Calculated properties

Q: What does r2SCAN give for Cs$_{2}$SrTaO$_{3}$F$_{3}$ (R3m)?
A: The mean atomic volume is 18.1 Å³/atom.

Task: estimate the r²SCAN+rVV10 result for Zn$_{2}$GaSbN$_{4}$ (P$\bar{3}$m1).
Answer: mean atomic volume 11.2 Å³/atom

Q: What does r2SCAN give for Ti$_{2}$BiO (Cmmm)?
A: The mean atomic volume is 19.9 Å³/atom.

Task: estimate the r2SCAN result for Ni$_{4}$GaSi$_{7}$ (I$\bar{4}$2m).
Answer: mean atomic volume 13.1 Å³/atom

Task: estimate the r2SCAN result for RbSc$_{2}$Hf$_{4}$TiN$_{8}$ (R$\bar{3}$m).
Answer: mean atomic volume 12.3 Å³/atom

Q: What does r2SCAN give for NaTi3Ru3AlTe (I-4m2)?
A: The mean atomic volume is 17.7 Å³/atom.

Task: estimate the r2SCAN result for Co$_{8}$Al (I4/mmm).
Answer: mean atomic volume 11.1 Å³/atom

Q: What does r2SCAN give for CaYPd$_{6}$B (R$\bar{3}$m)?
A: The mean atomic volume is 16.0 Å³/atom.

Q: What does r²SCAN+rVV10 give for Sr$_{3}$AlN$_{3}$ (Cmce)?
A: The mean atomic volume is 16.5 Å³/atom.

Q: What does r2SCAN give for CsLa$_{8}$AlTi$_{3}$Ta$_{8}$O$_{40}$ (P$\bar{1}$)?
A: The mean atomic volume is 16.0 Å³/atom.

Task: estimate the HSE06 result for Ag$_{4}$Zn$_{4}$Sn$_{3}$O$_{12}$ (R3m).
Answer: mean atomic volume 14.3 Å³/atom

Task: estimate the r2SCAN result for Ti$_{8}$C$_{7}$ (P$\bar{3}$m1).
Answer: mean atomic volume 10.8 Å³/atom

Task: estimate the r²SCAN+rVV10 result for cesium zirconate (Cmce).
Answer: mean atomic volume 24.1 Å³/atom

Task: estimate the PBEsol result for Ca2NiSi3 (Fmmm).
Answer: mean atomic volume 19.4 Å³/atom

Q: What does r²SCAN+D4 give for Ta4Sb7Se17 (P3)?
A: The mean atomic volume is 26.0 Å³/atom.

Task: estimate the r²SCAN+rVV10 result for ordered Cs$_{0.5}$K$_{0.5}$C$_{4}$ (P$\bar{3}$m1).
Answer: mean atomic volume 21.0 Å³/atom